Simulation summary

HfTa4Nb5 (P4/mmm), (101) surface, 12.9 Å film by HSE06 hybrid DFT (remark: doubtful: it includes the strain energy of another functional's geometry) => surface energy σ 2.3 J/m²
Sn₃ZnO₄ (Amm2, #38), Sb substitutional on Zn (site 1 of 2), 1 in 4 by r²SCAN+D3(BJ) => a-axis lattice constant 3.722 Å, length of lattice vector b 7.592 Å, lattice parameter c 18.68 Å, mean dopant–neighbour distance over the 4 closest atoms 2.086 Å, volume change per atom -3.570 %
La₂SbSe (R-3m, #166) by r2SCAN meta-GGA => cell volume per atom 32 Å3/atom
Ca2SnSiO6 (C2/m) by HSE06 hybrid DFT => incompressibility 173 GPa